Simulation summary

crystal; symmetry; system; method; remark; H–B bond length at the defect (64-site supercell, single k-point) [angstrom]; mean C–B distance over 3 neighbors of the defect C atom in a 64-site cell with one k-point [angstrom]
cubic boron monoarsenide; #216; substitutional C impurity at the As site complexed with an interstitial H atom (C_As–Hᵢ), trigonal C_3v center, charge q = -1; PBEsol at r2SCAN's lattice; further local modes may be missing; 1.276; 1.642